First-principles data

With r2SCAN ΔSCF on r2SCAN+rVV10 geometries, we obtain for a C atom (in C6H18N3V; bonded to 3 H and N; one of 6 alike) of the adsorbed product of the step O-H* + V(NMe2)4 → O-V(NMe2)3* + HNMe2 on silanol-terminated SiO2 (α-cristobalite, (101) face) with 4.9 single ≡Si–OH sites per nm² (coverage 0.61 per nm²) (remark: its lab check passed, but had no case like this; the product may have lower forms) a C 1s BE (vs. E_vac of the adsorbate-free surface, one-point calibration to experiment) of 290.96 eV.
Calculations on cleavage along a (10-10) plane doped with Si at N sites in hexagonal TaN (P-6m2) (WC-type structure, 2.95 Si per nm² or 1 per 4 primitive cells of the plane, neutral cell, cut between atomic planes 1.70 Å apart, with N outermost on one side and Ta on the other) with PBEsol on rescaled r2SCAN geometries (remark: not checked against measurements; may be of another magnetic state; the guest affects this cut only indirectly) yield a change in rigid work of separation per Si atom relative to the pure crystal of -1.41 eV, a σ_max of the rigid traction–separation curve (estimated at the r²SCAN peak position) of 55.0 GPa and a relative change in maximum cleavage stress with respect to the pristine crystal, estimated at the separation where the r²SCAN traction peaks of -12.6 %.
Calculations on F_i in cubic diamond (C) (charge -1, no free-carrier scattering, 1e20 defects/cm³) with PBEsol (partly with r2SCAN force constants) + T-matrix and Boltzmann transport (remark: the same calculation in r2SCAN missed its lab check on dopants that give free carriers; may not be converged in the phonon mesh; from a small supercell, whose images affect the defect strongly; rough, as an atom is too loosely held to be harmonic) yield a κ_lat(200 K) of 1320 W/m·K, a κ_lat(400 K) of 653 W/m·K and a κ_lat(600 K) of 499 W/m·K.
With r2SCAN + one-dimensional multiphonon theory with HSE06 coupling, we obtain for the F_O-V_In complex in bixbyite In2O3 (Ia-3) (on the In site with 6 O neighbours at a mean 2.19 Å, net spin 1 μB at charge +1 and 0 μB at charge 0) (remark: one charge is never the lowest (negative U); a lower electronic state was found; other routes probably dominate; such values missed their lab check badly, and real capture can be far faster) a direct NMP electron capture cross section, 300 K, charge state +1 of 2.5e-18 cm².
Calculations on the aqueous cleavage of the Si-C bond of SiF3-CH=CH2 (a cluster model of a low-k film, as made or after a plasma) by HF (3 further explicit waters, etchant at 1 mol/L, associative path) with ωB97M-V/C-PCM//B3LYP-D4 (remark: this method missed its lab check) yield a G(reactant complex) − G(separated reactants) at 25 °C of 34.5 kJ/mol, a G(adduct intermediate) − G(separated reactants) at 25 °C of 29.4 kJ/mol, a Gibbs energy at 25 °C of the second activated complex (Si–C bond scission and 2 hydrogen transfers) taking the separated reactants as zero of 114.8 kJ/mol and a relative free energy of the product complex (PC) at 25 °C, with the sum of the isolated reactants set to zero of -74.5 kJ/mol.
Calculations on the band of the N-C stretch of CH3 bonded to N (mixed with the N-C stretch of CH2 bonded to C and N; C-C stretch of CH3 bonded to C; the highest in wavenumber of 3 such; one mode per cell) at the reacting site after the step N-H* + Hf(NEtMe)4 → N-Hf(NEtMe)3* + HNEtMe on β-Si3N4(0001) with surface densities of 6.0 nm⁻² for NH2 and 6.0 nm⁻² for NH (1.5 nm² cell) with r2SCAN+rVV10 (remark: the product may have lower forms) yield a d_avg of the bonds involved in the stretching mode of 1.451 Å, an interatomic force constant along the bond axis, from the Cartesian Hessian of 19.5 eV/Å² and a band composition (share of the assigned motion) of 34 %.
With ωB97M-V/C-PCM//B3LYP-D4, we obtain for H3PO4-mediated aqueous cleavage of the Si-O bond of SiF-O at one corner of the Si6O9 triangular-prism cluster, on its lateral edge, with H at the remaining corners (SiO2 model) (3 further explicit waters, etchant at 1 mol/L, associative path) (remark: this method missed its lab check; the change with temperature is unreliable; the vibrations don't confirm a saddle) a log10 of the per-bond transition state theory rate in s⁻¹ at 80 °C in 1 M etchant of 0.6 and a log10 of the per-bond transition state theory rate in s⁻¹ at 160 °C in 1 M etchant of 0.8.
With rev-vdW-DF2, we obtain for a bilayer of GaSe-type Ga2SSe (Se-Ga-Ga-S from the bottom) on SnS2 sliding from AbC AccA to AbC BaaB stacking (sites lettered from the bottom, anions in capitals, strained to a common lattice) (remark: not checked against measurements) an in-plane lattice constant of 3.685 Å, a change in electrostatic potential difference across the slab (vacuum above minus vacuum below) of -87.5 mV and a switchable 2D polarization (half the absolute change in out-of-plane dipole moment per unit area) of 0.387 pC/m.
Calculations on the reaction B-O + HCl → B-Cl + H-O of one molecule with one B-O bond in BSG (Si30B8O72, B:Si = 4:15) (lowest found in a search over such bonds) with r2SCAN on r2SCAN+rVV10 geometries (remark: barely checked against measurements; the glass is a bond-switching model; probably about 0.2 eV too low, to judge by coupled cluster on molecules; the attacked bond doesn't fully break) yield a TS energy (relative to the isolated molecule and bare glass) of 0.67 eV.
With HSE06 (relaxed in HSE06), we obtain for chlorine substituting for oxygen in amorphous gallium zinc oxide with Ga:Zn = 2:1 (at an O site originally bonded to Ga at 1.86 Å, Ga at 1.92 Å, Ga at 2.02 Å) (remark: a learned potential made the glass; not checked against measurements; one site in one model) a Fermi level, counted upwards from the conduction band minimum, at which the ion takes two electrons and parts into a neutral O vacancy and a distant ion (charge +1) of 0.64 eV.
With r²SCAN, we obtain for In solute at the Σ13 (31-40)/[0001] symmetrical tilt grain boundary of hcp Ru (substituting for Ru 2.5 Å from the boundary plane, one solute atom per 0.83 nm²) (remark: this method missed its lab check) an energy of the segregated solute minus that of the solute on a substitutional site in bulk Ru of -0.64 eV.
With HSE06 on r2SCAN geometries, we obtain for an O atom (neighbours Zn at 1.91 Å (which has 4 O), Zn at 2.00 Å (4 O), In at 2.15 Å (5 O), In at 2.27 Å (4 O); 2.49 Å from the defect) at an O vacancy with one H 3.9 Å away (charge 0; as H on metal; the missing O was bonded to 1 In and 3 Zn; the metals nearest to the vacant site are In at 1.9 Å, Zn at 1.9 Å, In at 2.4 Å, In at 2.6 Å and Zn at 3.2 Å) in a-InZnO (In:Zn = 1:2) (remark: not checked against measurements; a learned potential made the glass; it may ionize in a larger cell; this form is never the stable one in HSE06) an A_iso(¹⁷O) of -70.6 MHz, a ¹⁷O HFC tensor principal value of least magnitude of -56.1 MHz, an oxygen-17 principal hyperfine parameter A of intermediate magnitude of -56.3 MHz and a principal ¹⁷O HFCC (largest in magnitude) of -99.3 MHz.
Calculations on Li_i in cubic AlGa3P4 (P-43m) (an ordered alloy, in the growth that favours it most, with chemical potentials relative to the elements of -0.9 eV for Li) with r2SCAN with HSE06 band edges + a hydrogenic model with r2SCAN's band mass (remark: a lower state may be missing; not checked against measurements) yield a defect formation energy of the 0 charge state for EF at the valence band edge of 1.71 eV.
Calculations on the reaction Rh(EtCp)* + O* → Rh* + cyclo[C(CH2CH3)CH(O)CHCHCH]* on Rh(100) with rev-vdW-DF2 (remark: this method puts whole depositions too far uphill) yield a reaction energy with each species adsorbed separately of 0.46 eV.
Calculations on a Ga atom (bonded to 4 O; 3.89 Å from the defect) at an O vacancy (charge +2; the missing O was bonded to 1 Ga and 3 Zn; nearest metals Zn at 2.3 Å, Zn at 2.8 Å, Zn at 3.3 Å, Zn at 3.3 Å and Zn at 3.6 Å) in a-GaZnO (Ga:Zn = 1:2) with r²SCAN (remark: such values missed their lab check; a learned potential made the glass; includes a lasting rearrangement of the glass) yield a nuclear quadrupole coupling constant C_Q of ⁷¹Ga of 17.9 MHz and an EFG asymmetry parameter η of 0.67.
Calculations on Cd on Ge's site in rutile GeO2 (P42/mnm) (net spin 1 μB at charge -1 and 0 μB at charge -2) with r²SCAN yield a total mass-weighted distortion ΔQ (-1/-2) of 0.89 amu^½ Å and a maximum displacement of any atom between the q = -1 and q = -2 geometries of 0.05 Å.
With HSE, we obtain for the In_Si-Ni_i complex in Si (net spin 1 μB at charge 0 and 0 μB at charge -1, in a metastable form at charge 0) (remark: such energies were too low in their lab check) a vertical photoluminescence energy for electron capture at charge 0 of 0.78 eV, an E_abs for electron photoemission to the conduction band from q = -1 (vertical) of 0.96 eV, a vertical photoluminescence energy for hole capture at charge -1 of 0.18 eV and a vertical absorption energy for exciting a valence band electron to the defect at charge 0 of 0.36 eV.
With GGA-PBEsol, we obtain for P21/c ZrO2 with 6.25% of the cations replaced by Mg and 6.25% by Mo (stress-free, one quasi-random Zr28Mg2Mo2O64 cell) (remark: not checked against measurements) an energy relative to the polar o-phase (Pca2_1) of -43.9 meV per formula unit.
Calculations on gaseous YHEt2 (name: diethylhydridoyttrium) with binary-encounter-Bethe (BEB) theory on G0W0 levels//ωB97X-D3(BJ) (remark: not checked against measurements) yield a total electron-impact ionization cross section Q_ion(70 eV) of 18.6 Å², a total electron-impact ionization cross section Q_ion(100 eV) of 17.7 Å², a total electron-impact ionization cross section Q_ion(200 eV) of 13.6 Å², a total electron-impact ionization cross section Q_ion(500 eV) of 7.80 Å² and a total electron-impact ionization cross section Q_ion(1000 eV) of 4.68 Å².
Calculations on one N2 molecule in amorphous Al3O3N (at one cell's bottleneck, in a ring of 6 Al and 6 O atoms, centred 0.77 Å from the nearest atom of the undisturbed glass, closest contact N to Al 1.92 Å) with transition-state theory on r2SCAN+rVV10 (remark: not checked against measurements; a learned potential made the glass; bonds of the glass change; for the intact gas, which may also react with the glass; a lower path may be missing; uncertain by an order of magnitude or more; a real film may be far more permeable) yield a log10 of that cell's dilute-gas permeability in mol/(m s Pa) at 25 °C of -98.5, a log10 of that cell's dilute-gas permeability in mol/(m s Pa) at 200 °C of -67.9 and a log10 of that cell's dilute-gas permeability in mol/(m s Pa) at 400 °C of -52.4.
Calculations on a Zn atom (bonded to 3 O; to 4 O without the defect; 1.77 Å from the defect) at an O vacancy with one H 3.0 Å away (charge -1; as H on metal; the missing O was bonded to 2 Ga and 1 Zn; the metals nearest to the vacant site are Zn at 1.8 Å, In at 2.0 Å, In at 2.5 Å, Ga at 3.3 Å and Ga at 3.5 Å) in amorphous oxide with a metal composition of In:Ga:Zn = 2:3:1 with LAK on r2SCAN geometries (remark: such values missed their lab check; a learned potential made the glass; metals trap two of the electrons, and in HSE06 such forms are almost never as stable as charge +1; includes a lasting rearrangement of the glass) yield a C_Q (e²qQ/h) of ⁶⁷Zn of 24.7 MHz.
Calculations on Na on Al's site in Al2SbAs (P-4m2) (an ordered alloy, in the growth that favours it most, with chemical potentials relative to the elements of -0.88 eV for Na and -0.48 eV for Al) with r2SCAN+rVV10 with HSE06 band edges + a polaron self-interaction correction (remark: not checked against measurements) yield a defect formation energy of the -1 charge state for EF at the valence band edge of 2.89 eV and a defect formation energy at mid-gap of 2.22 eV.
Calculations on a Zn atom (bonded to 4 O; 3.93 Å from the defect) at an O vacancy (charge 0; the missing O was bonded to 4 Zn; nearest metals Zn at 1.6 Å, Zn at 1.8 Å, Zn at 1.9 Å, Zn at 2.6 Å and Ga at 3.5 Å) in amorphous oxide with a metal composition of In:Ga:Zn = 1:3:6 with LAK on r2SCAN geometries (remark: such values missed their lab check; a learned potential made the glass) yield a C_Q (e²qQ/h) of ⁶⁷Zn of 29.3 MHz.
Calculations on the reaction Ru(dmbd)(CO)* → Ru(dmbd)* + CO* on Al/Ru-terminated RuAl(110) (dmbd: 2,3-dimethylbutadiene) with RPBE//rev-vdW-DF2 (remark: this method puts whole depositions too far uphill) yield a reaction energy with each species adsorbed separately of -0.44 eV.
With r2SCAN+rVV10, we obtain for monolayer MoSe2 with an adsorbed Zn_6 cluster (unreacted with the surface) (remark: this method missed its lab check; a larger cell may hold a lower, longer shape) an E(heaped or upright) − E(flat-lying) of 0.28 eV.
Calculations on a Zn atom (bonded to 3 O; 3.90 Å from the defect) at an O vacancy (charge 0; the missing O was bonded to 3 Ga; nearest metals Ga at 1.4 Å, Ga at 1.6 Å, Ga at 2.6 Å, Ga at 3.3 Å and Ga at 3.3 Å) in a-GaZnO (Ga:Zn = 5:1) with HSE06 on r2SCAN geometries (remark: such values missed their lab check; a learned potential made the glass; includes a lasting rearrangement of the glass) yield a C_Q (e²qQ/h) of ⁶⁷Zn of 42.5 MHz.
Calculations on GaMe3 adsorbed on hydroxylated α-Al2O3(0001), with 5.1 terminal OH and 5.1 bridging OH per nm² (coverage 0.73 per nm², intact) with rev-vdW-DF2//r2SCAN+rVV10 (remark: not checked against measurements) yield an energy of adsorption, negative when adsorption is favorable of -0.75 eV.
Calculations on the B adatom on the (111) surface of cubic Cu (Fm-3m) (unreconstructed, with the B step (close-packed, with a triangular microfacet), on the vicinal (332) surface with terraces 11.7 Å wide, one B per 7.6 Å of step, with B at the step, bonded to 1 Cu of the step's foot, 2 Cu of the step's edge and 2 Cu of the terrace) with GGA-PBEsol yield a vertical distance above the unrelaxed step edge of -0.64 Å, a lateral distance from the unrelaxed step edge (positive towards the lower terrace) of 1.75 Å and a shortest B-Cu interatomic distance of 1.96 Å.
With r²SCAN, we obtain for B migration by the interstitial mechanism in Ru2Al3 (I4/mmm) (remark: not checked against measurements) an Em (3D diffusion, without ZPE) of 2.22 eV and a zero-point-corrected energy barrier to three-dimensional migration of 2.20 eV.
Calculations on a Ti atom (in C9H21O3Ti; bonded to 3 O, and to 3 O of the surface) of the adsorbed product of the step O-H* + Ti(OiPr)4 → O-Ti(OiPr)3* + iPrOH on hydroxylated monoclinic ZrO2 (001) facet with 7.5 μ-OH groups per nm² (coverage 0.93 per nm²) with PBEsol ΔSCF on r2SCAN+rVV10 geometries (remark: not checked against measurements; the product may have lower forms; less sure for a transition metal in a compound) yield a core-level Ti 2p3/2 binding-energy shift (relative to Ti bonded to 4 O in gaseous Ti(OiPr)4) of 0.12 eV.
Calculations on a cluster of 4 Al atoms on a single layer of 1T-HfS2 (lowest form found, unreacted with the surface) with HSE06+D3(BJ)//r2SCAN+rVV10 (remark: the same calculation in r2SCAN+rVV10 missed its lab check; the program warned about an electronic state) yield an island binding energy per atom with respect to well-separated adatoms (> 0 if bound) of 0.08 eV.
Calculations on an In atom (bonded to 5 O; to 6 O without the defect; 2.58 Å from the defect) at an O vacancy holding one H (charge -1; as H on metal; the missing O was bonded to 1 In, 1 Ga and 2 Zn; nearest metals Zn at 1.6 Å, Ga at 1.7 Å, Zn at 2.0 Å, In at 2.6 Å and Zn at 3.2 Å) in amorphous oxide with a metal composition of In:Ga:Zn = 4:2:3 with HSE06 on r2SCAN geometries (remark: such values missed their lab check, which had only other elements; a learned potential made the glass; it may ionize in a larger cell; metals trap two of the electrons, and in HSE06 such forms are almost never as stable as charge +1; the sign means little, as η is near 1) yield a ¹¹⁵In NMR quadrupolar coupling parameter C_Q of -218 MHz.